Simulation summary

When cubic zinc monosulfide is calculated with HSE06@PBE, the calculated bandgap is 3.42 eV. Experiment gives ZnS (F-43m) a band gap of 3.54 eV (sphalerite, 298 K). We ran GGA-PBE on A7 elemental antimony (under biaxial strain of +2% in the (10-10) plane, other dimensions fixed) and found that its calculated bandgap is 0.00 eV. Experimentally, unstrained Sb (amorphous) has a band gap of 0.1 eV. When MgCaO2 (R-3m) is calculated with GW (G0W0@PBE), the calculated bandgap is 6.41 eV. When nitratine (NaNO3) (R-3c) is calculated with r2SCAN meta-GGA, the calculated bandgap is 3.55 eV.